* bare Ir(111), band of the bend of CH bonded to two C and Ir (the 5th highest in wavenumber of 5 such; 3 modes per cell) at the reacting site after the step RuCp2 → Ru(C5H5)* + C5H5*, 1.0 nm² cell: GGA-PBEsol (remark: not checked against measurements; the product may have lower forms) out-of-plane IR intensity per cell 2.2 km/mol